Simulation summary

r2SCAN+D4 gives Ra5Hg3Sb [P21/c] a computed band gap of 0.00 eV.

HSE06 predicts that LiSiB [P63mc] has a computed band gap of 1.30 eV.